Simulation summary

| compound | symmetry | system | method | remark | result |
|---|---|---|---|---|---|
| Sn2OFBr | Cmme | - | SevenNet-l3i5 (machine-learned potential) | - | lowest optical phonon at the zone centre (negative if imaginary) -31.82 cm⁻¹ |
| cubic CaHe2TiF6 | Fm-3m | - | DFT-LDA | - | lowest optical phonon at the zone centre (negative if imaginary) 26.03 cm⁻¹; mean electronic relative permittivity 2.249; long-wavelength refractive index (mean over directions) 1.500; birefringence (extraordinary less ordinary index) 0.000 |
| tetragonal SnGaKS4 | I-4 | - | TM | - | mean electron effective mass 0.42 electron masses |
| tetragonal Ga3Al3Co2Ti4 | I4/mmm | - | GGA-PBEsol | - | bulk modulus 140 GPa |
| tetragonal Ga2CuPd | P4/mmm | - | HSE06 hybrid DFT | - | bulk modulus 124 GPa |
| tetragonal NiCoZrSi2 | I-4m2 | - | r2SCAN meta-GGA | - | volume 13.6 Å³ per atom |
| rhombohedral Ga3BiS2Te4 | R3m | - | rVV10 | - | lowest optical phonon at the zone centre (negative if imaginary) -68.50 cm⁻¹ |
| rhombohedral YSI | R-3m | - | PET-OMAD-S+D3(BJ) (machine-learned potential) | - | mean lattice thermal conductivity at 300 K 1.859 W/(m K); lattice thermal conductivity across the c axis at 300 K 2.351 W/(m K); lattice thermal conductivity along the c axis at 300 K 0.875 W/(m K); mean lattice thermal conductivity at 300 K with a single isotope of each element 1.864 W/(m K) |
| tetragonal Mo2V5 | I4/mmm | at 2.5 GPa | vdW-DF3-opt1 | - | volume 13.5 Å³ per atom |
| RbAgSe | P63/mmc | - | r2SCAN meta-GGA | without LO-TO splitting | highest zone-center phonon frequency 144 cm⁻¹ |
| Fr2KYI6 | Fm-3m | - | DFT-LDA | - | calculated smallest direct gap 3.085 eV |
| InGa5P6 | P-4m2 | - | GGA-PBEsol | - | volume 20.9 Å³ per atom |
| cubic potassium hexafluoroplatinate | Fm-3m | - | HSE12s | - | calculated smallest direct gap 5.551 eV |
| orthorhombic In2TlMn3Ti6 | Cmmm | - | DFT-LDA | - | formation energy -0.27 eV per atom |
| monoclinic Cd4SSe2Te | Cm | - | GGA-PBEsol | - | mean electron effective mass 0.06 electron masses |
| La2Ge2Se | R-3m | - | HSE06 hybrid DFT | without LO-TO splitting | highest zone-center phonon frequency 179 cm⁻¹ |
| hexagonal Sc2GeS | P63/mmc | - | HSE06 hybrid DFT | - | density of states within about 0.2 eV of the Fermi level 0.162 states/eV per atom; shear modulus (Hill average) 46.86 GPa; Young's modulus (Hill average) 118.5 GPa; elastic constant C11 126.9 GPa; elastic constant C12 55.21 GPa; elastic constant C13 53.60 GPa |
| rhombohedral InAgLi2Cl6 | R3 | - | GGA-PBEsol | - | calculated smallest direct gap 2.123 eV |
| ZnZrF6 | R-3 | +0.8% uniaxial strain along [0001] | HLE16 | - | mean electronic relative permittivity 1.925; long-wavelength refractive index (mean over directions) 1.387; birefringence (extraordinary less ordinary index) 0.003 |
| rhombohedral lanthanum(II) bromide | R3m | +1.2% biaxial strain in the (0001) plane | r2SCAN+D3(BJ) | - | lowest optical phonon at the zone centre (negative if imaginary) 71.95 cm⁻¹ |
| tetragonal Co3TaTi4 | P4/mmm | +1.6% uniaxial strain along [110], other dimensions held | r2SCAN+rVV10 | - | calculated band gap 0.00 eV |
| Ga2AlSbAs2 | Cm | - | GGA-PBEsol | - | bulk modulus 63 GPa |
| monoclinic Sn2Zn2Cu4SeS7 | Pm | - | r2SCAN0 | - | energy of mixing from Cu2ZnSnS4 and Cu2ZnSnSe4 in the Pmn21 structure 3.271 meV/atom |
| Sc3ZrCu2 | P4/mmm | - | r2SCAN+D3(BJ)+SOC | - | density of states within about 0.2 eV of the Fermi level 0.801 states/eV per atom |
| trigonal Sn3TiS3Se5 | P3m1 | +1.6% uniaxial strain along [1-100] | rVV10 | - | mean transverse strain -0.419 % |
| orthorhombic PtPdW | Cmcm | - | r2SCAN meta-GGA | without LO-TO splitting | highest zone-center phonon frequency 233 cm⁻¹ |
| tetragonal Sn4Ni | I4/mmm | +2.4% biaxial strain in the (001) plane | r2SCAN meta-GGA | without LO-TO splitting | highest zone-center phonon frequency 162 cm⁻¹ |
| perovskite-type rubidium tantalate | - | - | HSE06+BSE | - | refractive index at 589 nm with excitons 2.453 |
| monoclinic YLa3O8 | Cm | - | HSE06 hybrid DFT | - | formation energy -2.94 eV per atom |
| orthorhombic Al2STe2 | Imm2 | - | r2SCAN meta-GGA | - | hole mass (harmonic mean over directions) 0.624 m_e |
| tetragonal ordered Ga0.75Al0.25N | I-42m | -1.2% biaxial strain in the (001) plane | r2SCAN meta-GGA | - | strain normal to the (001) plane 1.292 % |
| tetragonal Mo3V | P4/mmm | - | GGA-PBEsol | - | elastic Debye temperature 469.0 K |